r2SCAN predicts that ScCuOS(101) surface [P4/nmm] (slab thickness = 6.6 Å) has a VBM depth below vacuum of 4.3 eV.
HSE06 gives the (10-10) surface of AcTlSe2 [R-3m] (13.0 Å film) a VBM depth below vacuum of 4.9 eV.
r2SCAN gives ordered Hg0.75Zn0.25Se(100) surface [I-42m] (slab thickness = 15.0 Å) a VBM depth below vacuum of 6.2 eV.
optPBE-vdW predicts that Ag2HgGeSe4(100) surface [I-42m] (slab thickness = 14.7 Å) has a VBM depth below vacuum of 6.0 eV.
HISS+SOC predicts that the (11-20) surface of In3GaAs4 [P3m1] (10.5 Å film) has a VBM depth below vacuum of 5.5 eV.
r2SCAN gives the (001) surface plane of Ba2Si (barium silicide) [Pnma] (slab thickness = 19.9 Å) a VBM depth below vacuum of 2.0 eV.
AM05 predicts that Rb2KOCl(100) surface [Cmcm] (slab thickness = 4.1 Å) (remark: doubtful: the pseudopotential, basis or grid may have caused an error) has a VBM depth below vacuum of 1.3 eV.
WC gives the (010) surface plane of Ca2ZrO4 (calcium zirconium oxide) [Pbam] (slab thickness = 14.7 Å) a VBM depth below vacuum of 4.6 eV.
r²SCAN+rVV10 gives the (10-10) surface plane of Cs4RbCuSb2 (cesium rubidium copper antimonide) [R-3m] (slab thickness = 9.1 Å) a VBM depth below vacuum of 1.5 eV.
TASK gives a sheet of SnS2 [R-3m] (3 layers) a VBM depth below vacuum of 7.3 eV. In the lab, SnS2 (P-3m1) shows an ionisation energy of 6.44 eV (single crystal, 300 K, slight surface contamination, possible band bending, XPS).
PBEsol+D3 predicts that ordered Cd0.5Zn0.5S0.5Se0.5(110) surface [Pmn21] (slab thickness = 14.0 Å) has a VBM depth below vacuum of 5.8 eV.
r2SCAN predicts that a nanosheet of ordered W0.5Mo0.5S0.5Se1.5 (remark: doubtful) has a VBM depth below vacuum of 5.7 eV.